Computed values

Crystal & Symmetry & Case & Method & Remark & Result \\
\hline
TaNi$_{9}$Sb$_{2}$ & No. 123 & neutral nickel vacancy (V$_{\mathrm{Ni}}$) (site 3 of 4), vs. pure elements, 48 atoms/cell & PBEsol & - & formation energy 0.54 eV \\
wolframite-type ScTaO$_{4}$ & - & substitutional selenium impurity at the scandium site (Se$_{\mathrm{Sc}}$), 1 in every 4 substituted & r²SCAN+D3(BJ) & - & substitution energy 10.93 eV \\
(0 0 1) Zr$_{3}$Al$_{2}$O surface & No. 213 & t$_{film}$ = 3.7 Å & SevenNet-0 (machine-learned potential) & - & surface energy 1.63 J/m2 \\
RbMgCrF6 & P312 & (11-20) surface, 10.5 Å film & r2SCAN & - & electron affinity 4.30 eV \\
Nb$_{2}$CoSi$_{2}$ & No. 12 & - & r²SCAN+rVV10 & - & density of states within about 0.2 eV of the Fermi level 0.489 states/eV per atom \\
WS$_{2}$O & No. 67 & - & r2SCAN & - & shear modulus (Hill average) 23.81 GPa; Young's modulus (Hill average) 58.14 GPa; Poisson's ratio (Hill average) 0.221; longitudinal speed of sound in a polycrystal 3.809 km/s; transverse speed of sound in a polycrystal 2.280 km/s; elastic Debye temperature 260.7 K \\
MnFeSi$_{2}$ & No. 225 & substitutional rhenium impurity at the manganese site (Re$_{\mathrm{Mn}}$), 1 in every 8 substituted & HSE06 & - & substitution energy -0.66 eV \\
(11$\bar{2}$0) LaRu surface & No. 194 & t$_{film}$ = 9.7 Å & HSE06 & doubtful: it includes the strain energy of another functional's geometry & surface energy 1.10 J/m2 \\